Simulation summary

hydroxylated monoclinic HfO2(-111), with 2.3 terminal OH and 2.3 bridging OH per nm², surface Hf atom (bonded to 6 O, and to N of the adsorbate; 1.8 Å below the adsorbate-free surface's top heavy atom) beside intact adsorbed BuNH2, coverage 0.76 per nm² by r²SCAN on r²SCAN+rVV10 geometries => Bader effective charge of hafnium in the ground state 2.65 e, Bader charge of Hf with the core hole (hole charge included) 2.78 e
β-Si3N4(0001) with 6.0 NH2 and 6.0 NH per nm², Hf atom (bonded to 4 Br, and to N of the surface) of intact adsorbed HfBr4, coverage 0.67 per nm² by r²SCAN on r²SCAN+rVV10 geometries => Bader effective charge of hafnium in the ground state 2.27 e
hydroxylated α-cristobalite SiO2(101) (single silanols, 4.9 OH/nm²), Hf atom (in C16H41HfN4; bonded to 4 N, and to O of the surface) of reacted Hf(NEt2)4 (turned into C16H41HfN4 (with H from the slab, on O)), surface coverage 0.61 nm⁻² by r²SCAN on r²SCAN+rVV10 geometries (remark: other products may be lower) => Bader effective charge of hafnium in the ground state 2.42 e, Bader charge of Hf with the core hole (hole charge included) 2.42 e, adsorbate's uptake of Bader electrons in response to core ionisation (overstates the charge transfer) 0.13
HfZrO4 (space group #7), complex formed by the O vacancy and N substituting for O, polar orthorhombic phase, Hf and Zr in alternate (001) planes, charge -1, on the O site with 2 Hf at 2.12 to 2.24 Å and 2 Zr at 2.15 to 2.26 Å and the O site with 2 Hf at 2.13 to 2.25 Å and 2 Zr at 2.13 to 2.26 Å, atom: Hf with 5 O at 2.07 to 2.23 Å and 1 N at 2.13 Å, 2.1 Å from the defect by DFT (r2SCAN) => ground-state partial charge on hafnium from Bader analysis 2.36 e, Bader charge difference Δq of Hf (defective minus pristine crystal) -0.30 e
TaN(001)/a-HfO2/TaN(001) (+4.8 O/nm²), Hf atom (bonded to 6 O at 2.01 to 2.19 Å; 2.0 Å from the defect's centre; 5.0 Å into the amorphous HfO2 from the electrode's outer plane) at an O vacancy (3.8 Å into the amorphous HfO2 from the electrode's outer plane) in a stack by DFT (r2SCAN) (remark: one small model of the interface; the stack has a lower, rebuilt form) => Bader atomic charge QB(Hf) in the electronic ground state 2.69 e